TaZr2TiN2 (space group Amm2) by DFT-PBEsol -> optical reflectance for 589 nm light 50.89 %, 589 nm refractive index 3.356, extinction coefficient k at 589 nm 2.891, 193 nm refractive index 1.838, extinction coefficient k at 193 nm 2.148
Pb3Si4C2Ge5 (space group R3m), on the lattice of Sn3Si4C2Ge5 by DFT-r2SCAN -> N(E) within ~0.4 eV of EF 0.166 states/eV per atom
hexagonal Co2Ge (space group P63/mmc) by SCAN -> calculated energy band gap 0.00 eV; vs experiment: band gap = 0 eV (hexagonal, metallic, no gap)
In₅AlN₃As₃ (space group P3m1) by MS-B86bl (remark: doubtful: it includes the strain energy of another functional's geometry) -> E_f 0.08 eV/atom
BaYMn₂O₆ (space group P4/mmm) by MACE-MPA-0 (machine-learned potential) -> softest optical mode frequency at q = 0 (negative if unstable) -96.24 cm⁻¹
In₄N₂PAs (space group Amm2) by PET-MAD-S 1.6 (machine-learned potential) -> V/N 20.7 Å^3/atom
Ca₂PtO₄ (space group Cmmm) by DFT-HSE06 -> calculated direct gap Eg,dir 3.420 eV
HfZrCu₂Ga₂ (space group P-3m1) by DFT-HSE06 -> calculated energy band gap 0.00 eV
MgSiO₃ post-perovskite, (001) biaxial strain, ε = -3% by DD-r2SCANH -> photon energy at which the absorption coefficient reaches 10 μm⁻¹ 10.75 eV, optical reflectance for 589 nm light 5.896 %, 589 nm refractive index 1.641, extinction coefficient k at 589 nm 0.000, 193 nm refractive index 1.714, extinction coefficient k at 193 nm 0.000; vs experiment: unstrained MgSiO3 (clinoenstatite): refractive index = 1.66 (at 589 nm, single listed index)
CdClI (space group P2₁/m) by r2SCAN+D3(BJ) -> direction-averaged hole mass mh (harmonic mean) 0.728 mₑ
MgPb₂Zn₃Te₆ (space group Pmm2) by SCAN+rVV10 -> me* 0.30 mₑ
Ag₂HfSeO₆ (space group Fm-3m), at the lattice parameters of Ag₂HfTeO₆ by DFT-HSE06 -> me* 0.30 mₑ